First-principles data

Formula  Symmetry  System  Functional  ΔE<sub>ads</sub>(CO) at the HSE06-D4 level [eV]
NaAgNi<sub>2</sub>V<sub>2</sub>O<sub>8</sub>  P-1, #2  (001)-oriented surface, slab: large  the study of adsorption in HSE06+D4 (starting from r2SCAN+rVV10's structures)  -0.89
scandium telluride (Sc<sub>2</sub>Te<sub>3</sub>)  Fddd, #70  (001)-oriented surface  the study of adsorption in HSE06+D4 (starting from r2SCAN's structures)  -0.74
calcium beryllium zinc phosphide (Ca<sub>2</sub>BeZn<sub>3</sub>P<sub>4</sub>)  P-3m1, #164  (0001)-oriented surface  the study of adsorption in HSE06+D4 (starting from r2SCAN's structures)  -0.79
Y4Pt9Al24  P-1  (001) surface  the study of adsorption in HSE06+D4 (starting from r2SCAN's structures)  -0.80
lithium protactinium bromide (Li<sub>2</sub>PaBr<sub>6</sub>)  P-31m, #162  (0001)-oriented surface, slab: large  the study of adsorption in HSE06+D4 (starting from r2SCAN+rVV10's structures)  -0.13
sodium hafnium telluride (Na<sub>2</sub>HfTe<sub>3</sub>)  C2/c, #15  (101)-oriented surface  the study of adsorption in HSE06+D4 (starting from r2SCAN+rVV10's structures)  -0.66
PtGe<sub>2</sub>Si<sub>3</sub>As<sub>2</sub>  P-1, #2  (011)-oriented surface, slab: large  the study of adsorption in HSE06+D4 (starting from r2SCAN+rVV10's structures)  -1.10
Li8Th3ZrTe12  P2  (001) surface  the study of adsorption in HSE06+D4 (starting from r2SCAN's structures)  -0.39
magnesium beryllium zinc phosphide (Mg<sub>2</sub>BeZn<sub>3</sub>P<sub>4</sub>)  P-3m1, #164  (0001)-oriented surface  the study of adsorption in HSE06+D4 (starting from r2SCAN's structures)  -0.68
beryllium tin phosphide (BeSnP<sub>2</sub>)  P-4m2, #115  (110)-oriented surface  the study of adsorption in HSE06+D4 (starting from r2SCAN+rVV10's structures)  -0.72
copper zinc aluminum sulfide (CuZn<sub>2</sub>AlS<sub>4</sub>)  I-42m, #121  (110)-oriented surface, slab: large  the study of adsorption in HSE06+D4 (starting from r2SCAN's structures)  -0.85
Pt-Al compound PtAl<sub>3</sub>  Cmcm, #63  (021)-oriented surface  the study of adsorption in HSE06+D4 (starting from r2SCAN's structures)  -0.77
yttrium silver fluoride (Y<sub>3</sub>AgF<sub>10</sub>)  Fm-3m, #225  (111)-oriented surface  the study of adsorption in HSE06+D4 (starting from r2SCAN's structures)  -0.84
NiPtSiP<sub>2</sub>Se  Pca2<sub>1</sub>, #29  (010)-oriented surface, slab: large  the study of adsorption in HSE06+D4 (starting from r2SCAN+rVV10's structures)  -1.51
half-Heusler HfCoSb  F-43m  (110) surface, slab: large  the study of adsorption in HSE06+D4 (starting from r2SCAN+rVV10's structures)  -2.98
bismuth copper chloride (BiCuCl<sub>4</sub>)  I4<sub>1</sub>/a, #88  (101)-oriented surface, slab: large  the study of adsorption in HSE06+D4 (starting from r2SCAN's structures)  -0.71
zinc titanium nitride (ZnTiN<sub>2</sub>)  Pna2<sub>1</sub>, #33  (100)-oriented surface, slab: large  the study of adsorption in HSE06+D4 (starting from r2SCAN+rVV10's structures)  -1.69
SiB<sub>3</sub>  Imma, #74  (110)-oriented surface  the study of adsorption in HSE06+D4 (starting from r2SCAN's structures)  -1.48
Cu<sub>2</sub>Zn<sub>3</sub>SiS<sub>6</sub>  C2, #5  (001)-oriented surface, slab: large  the study of adsorption in HSE06+D4 (starting from r2SCAN's structures)  -0.73
Ba2Sr2Sn3O10  Cmce  (010) surface, slab: large  the study of adsorption in HSE06+D4 (starting from r2SCAN+rVV10's structures)  -0.82
ordered BeGe<sub>0.5</sub>Si<sub>0.5</sub>P<sub>2</sub>  I-4, #82  (100)-oriented surface, slab: large  the study of adsorption in HSE06+D4 (starting from r2SCAN's structures)  -1.17
lithium iridium oxide (Li<sub>2</sub>IrO<sub>3</sub>)  P2<sub>1</sub>/m, #11  (131)-oriented surface, slab: large  the study of adsorption in HSE06+D4 (starting from r2SCAN's structures)  -2.55
Nb3I7  Cmce  (010) surface, slab: large  the study of adsorption in HSE06+D4 (starting from r2SCAN+rVV10's structures)  -0.81
Lu2S3  R-3c  (01-12) surface  the study of adsorption in HSE06+D4 (starting from r2SCAN's structures)  -0.61